Calculated properties

3C-SiC [F-43m], beryllium-for-silicon substitution, 3C polytype, charge 0, spin 1, about C2v symmetry, nucleus: Si with 4 C at 1.86 to 1.89 Å, 3.66 Å from the atom with the most spin, mean of 2 alike / PBEsol on HSE06 geometries (remark: the isotropic part lacks core polarization) / A_iso(²⁹Si) 2.71 MHz / ²⁹Si anisotropic HFCC A_aniso (A∥ = A_iso + 2A_aniso) -0.23 MHz